| Crystal | Symmetry | Theory | ρλ figure of merit along the worst transport axis [×10⁻¹⁶ Ω m²] |
|---|---|---|---|
| Pd8CuGe2 | Immm | r2SCAN | 17.3 |